DFT results

Crystal	Symmetry	Case	Method	Remark	Result
C	-	substitutional lithium in a sheet, Li doping level: 1.39%	PBE	doubtful	work function 3.85 eV
Ge5SiN8	I-4	Ga substituting for Ge (site 2 of 2), 1 in 10	HSE06	-	calculated widest gap near the Fermi level 3.227 eV; calculated gap between filled and empty levels 0.000 eV; net spin moment of the cell 1 μB; largest spin moment on one atom 0.165 μB